- cubic zinc telluride, Si_Zn, uncharged, Si shifted off its lattice site, akin to an interstitial next to a vacancy, 1E20 defects per cm³: HSE06 (partly with r2SCAN force constants) + T-matrix and Boltzmann transport (remark: the same calculation in r2SCAN missed its lab check) κ_lat(200 K) 13.1 W/(m·K), κ_lat(400 K) 7.76 W/(m·K), κ_lat(600 K) 5.40 W/(m·K)
- hexagonal gallium nitride, Co_Ga, q = +2, defect density 1×10²⁰ cm⁻³, without phonon-carrier scattering, orientational average: PBEsol (partly with r2SCAN force constants) + T-matrix and Boltzmann transport (remark: the same calculation in r2SCAN missed its lab check on dopants that give free carriers; the defect's scattering is probably a little low; the change in the bonds probably reaches beyond the atoms calculated; from a small supercell, whose images affect the defect strongly) κ_lat(200 K) 250 W/(m·K), κ_lat(400 K) 111 W/(m·K), κ_lat(600 K) 73.4 W/(m·K)
- zinc-blende Ge0.5Si0.5, Co_Si, ordered host, 1×10²⁰ defects per cm³ in charge state 0, spin 2S = 1: HSE06 (partly with r2SCAN force constants) + T-matrix and Boltzmann transport (remark: the same calculation in r2SCAN missed its lab check; leaves out scattering by the defect's spin or reorientation; rough, as its electronic state depends on the k-points; the real, disordered material conducts heat much less well) κ_lat(200 K) 40.7 W/(m·K), κ_lat(400 K) 26.5 W/(m·K), κ_lat(600 K) 21.2 W/(m·K)
- 4H-silicon carbide, Zn_i, 4H phase, neutral defects at a density of 1×10^20 cm^-3, orientationally averaged: PBEsol (partly with r2SCAN force constants) + T-matrix and Boltzmann transport (remark: the same calculation in r2SCAN missed its lab check; from a small supercell, whose images affect the defect strongly) κ_lat(200 K) 222 W/(m·K), κ_lat(400 K) 113 W/(m·K), κ_lat(600 K) 80.8 W/(m·K)
- C (space group Fd-3m), Ni on C's site, charge +2, no free-carrier scattering, 1e20 defects/cm³: r2SCAN + T-matrix and Boltzmann transport (remark: this method missed its lab check on dopants that give free carriers) κ_lat(200 K) 987 W/(m·K), κ_lat(400 K) 523 W/(m·K), κ_lat(600 K) 441 W/(m·K)
- zinc-blende ZnSe, Sb_Zn, q = +1, defect density 1×10²⁰ cm⁻³, without phonon-carrier scattering: HSE06 (partly with r2SCAN force constants) + T-matrix and Boltzmann transport (remark: the same calculation in r2SCAN missed its lab check on dopants that give free carriers; the defect's scattering is probably a little low; from a small supercell, whose images affect the defect strongly) κ_lat(200 K) 12.2 W/(m·K), κ_lat(400 K) 7.12 W/(m·K), κ_lat(600 K) 4.92 W/(m·K)